| Compound | Case | Functional | Remark | Result |
|---|---|---|---|---|
| EtCOOH adsorbed on α-cristobalite SiO2(101) with 4.9 single silanols per nm² | adsorbed as the whole molecule, 0.61 per square nanometre | ωB97M-V//r2SCAN+rVV10 | the same calculation in r2SCAN+rVV10 missed its lab check | adsorption energy, negative when adsorption is favourable -0.96 eV |
| hydroxylated β-Ga2O3(010) (5.8 terminal + 5.8 bridging OH per nm²) with adsorbed CO | adsorbed as the whole molecule, 0.73 per square nanometre | HSE06-D3//r2SCAN+rVV10 | not checked against measurements | adsorption energy, negative when adsorption is favourable -0.26 eV |
| SiH3F on Ni-terminated δ-Ni2Si(100), indexed with b < a < c | - | rev-vdW-DF2 | this method missed its lab check | surface binding energy of the adsorbate, Eb (negative if bound) -1.80 eV; ΔE_form with HF, SiH4 and H2 gases as the energy reference -2.90 eV |
| H2S adsorbed on Si(111)-(1×1)-H with monolayer H termination of the top Si atoms | adsorbed as the whole molecule, 0.87 per square nanometre | rev-vdW-DF2//r2SCAN+rVV10 | not checked against measurements | adsorption energy, negative when adsorption is favourable -0.13 eV |
| H2O adsorbed on a β-Si3N4(10-10) surface terminated with 4.5 NH2 nm⁻² and 4.5 NH nm⁻² | adsorbed as the whole molecule, 0.76 per square nanometre | RPBE-D3//r2SCAN+rVV10 | not checked against measurements | adsorption energy, negative when adsorption is favourable -0.55 eV |
| C2H4 on Al-terminated Al3Ti(110) | - | optB88-vdW//rev-vdW-DF2 | the same calculation in rev-vdW-DF2 missed its lab check | surface binding energy of the adsorbate, Eb (negative if bound) -0.50 eV; formation energy (reference species: CH4(g), H2(g)) 1.81 eV |
| BH3 on clean monoclinic HfO2(-111) | adsorbed as the whole molecule, 0.76 per square nanometre | RPBE-D3//r2SCAN+rVV10 | not checked against measurements; counts from the monomer, though the vapour can be largely dimers | adsorption energy, negative when adsorption is favourable -2.01 eV |
| In(acac)3 adsorbed on hydroxylated wurtzite ZnO(0001), with 5.6 bridging OH per nm² | adsorbed as the whole molecule, 0.69 per square nanometre | RPBE-D3//r2SCAN+rVV10 | not checked against measurements; partly dissociated, with a bond stretched by over 18%; the slab has an unscreened polarization field; a bond of the surface opens | adsorption energy, negative when adsorption is favourable -2.35 eV |
| CH2NH* on Si-terminated t-WSi2(112) | - | r2SCAN+rVV10//rev-vdW-DF2 | the same calculation in rev-vdW-DF2 missed its lab check | surface binding energy of the adsorbate, Eb (negative if bound) -2.08 eV; ΔE_form with CH4, NH3 and H2 gases as the energy reference 0.61 eV |
| Hf(NEtMe)4 adsorbed on 4H-SiC(0001), with one H on each top Si atom | adsorbed as the whole molecule, 0.64 per square nanometre | RPBE-D3//r2SCAN+rVV10 | not checked against measurements | adsorption energy, negative when adsorption is favourable -0.66 eV |
| adsorbed SiH4 on a hydroxylated α-Al2O3(1-102) slab with 4.1 terminal OH and 4.1 bridging OH per square nanometre | adsorbed as the whole molecule, 0.82 per square nanometre | RPBE-D3//r2SCAN+rVV10 | not checked against measurements | adsorption energy, negative when adsorption is favourable -0.46 eV |
| chd adsorbed on Si-terminated tetragonal MoSi2(112) | chd: 1,3-cyclohexadiene | rev-vdW-DF2 | this method missed its lab check | surface binding energy of the adsorbate, Eb (negative if bound) -2.00 eV; formation energy (reference species: CH4(g), H2(g)) 4.55 eV |